DFT results

Q: What does scalar-relativistic Hartree-Fock give for the isolated neutral Be–Xe diatomic system (lowest electronic state found, classical scattering by the repulsive part of the potential, by centre-of-mass energy) (remark: not checked against measurements)?
A: The transport cross section at 100 eV is 2.96 Å², the transport cross section at 300 eV is 1.50 Å², the transport cross section at 1000 eV is 0.643 Å² and the transport cross section at 3000 eV is 0.260 Å².

Q: What does r2SCAN+rVV10 on rescaled rev-vdW-DF2 geometries give for the NiAl(100) slab with one P atom substituted at the Ni site 1.4 Å below its Al-terminated surface (remark: the same calculation in rev-vdW-DF2 missed its lab check on pure metals; metastable, as the impurity lies over 1 eV lower away from the site)?
A: The E_seg (vs. equivalent site 4.3 Å deep, negative when this site is preferred) is -0.44 eV.

Q: What does hybrid DFT (HSE06) give for an As atom occupying an O lattice site in monoclinic hafnia (charge +2, spin 1/2, on the O site with 3 Hf at a mean 2.08 Å, about C1 symmetry, nucleus: O with 4 Hf at 2.13 to 2.28 Å, 2.79 Å from the atom with the most spin) (remark: this charge is never the stable one)?
A: The ¹⁷O principal hyperfine coupling constant (smallest in magnitude) is -13.4 MHz, the ¹⁷O HFC principal value Aii (second largest in magnitude) is -13.6 MHz, the largest-magnitude principal value of the ¹⁷O hyperfine tensor is -32.2 MHz and the core spin-polarisation contribution to A_iso(¹⁷O) is 4.84 MHz.

Task: estimate the HSE06 on r2SCAN geometries result for an O atom (bonded to 1 Ga and 2 Zn at 1.84 to 1.96 Å) in low-density amorphous InGaZnO4 (5.53 g/cm³) (defect-free, quenched sample 7) (remark: such values missed their lab check; a learned potential made the glass).
Answer: ¹⁷O QCC (C_Q) 4.81 MHz

Q: What does DFT (r2SCAN) give for B on C's site in 4H-SiC (P63mc) (4H polytype, quasi-cubic (k) C site, charge -1)?
A: The B displacement from the ideal lattice site is 0.01 Å.

Task: estimate the HSE06 ΔSCF result for an O atom (bonded to 2 Zn at 1.85 to 1.89 Å and 1 In at 2.01 Å; 2.8 Å from the defect's centre; 0.2 Å into the amorphous InGaZnO4 from the interface) at an O vacancy with added F (charge +1; 2.6 Å into the amorphous InGaZnO4 from the interface) in a stack of amorphous InGaZnO4 capped with amorphous HfO2 (remark: atoms' shifts narrowly missed their lab check; one small model of the interface; includes a wider rearrangement of the stack).
Answer: core-level shift (CLS) of O 1s from its mean binding energy inside the pristine (defect-free) amorphous InGaZnO4 -0.43 eV

Q: What does ωB97M-V/SMD//B3LYP-D4 give for the aqueous cleavage of the Si-C bond of SiF3-CH3 (a cluster model of a low-k organosilicate) by F⁻ (1 further explicit water, etchant at 1 mol/L, associative path) (remark: this method missed its lab check; no saddle was found, so a constrained structure stands in for it; in ωB97M-V/SMD it lies below a neighboring minimum, so is no barrier from that side; with so few waters the separated reactants lie too high, so the etchant seems too reactive)?
A: The free energy of the Si–F bond-forming transition state TS1 relative to the isolated reactants at 25 °C is 26.3 kJ mol⁻¹.

Task: estimate the DFT (r2SCAN) result for Mn on the Al site at the Σ5 (210)[001] symmetric tilt grain boundary of L1_2 Al3Sc (2.68 solute atoms per nm²).
Answer: d_min(Mn-Al) 2.47 Å, d_min(Mn-Sc) 3.05 Å, grain boundary expansion relative to the clean boundary, measured along the boundary normal -0.13 Å and Mn solute magnetic moment 3.28 μ_B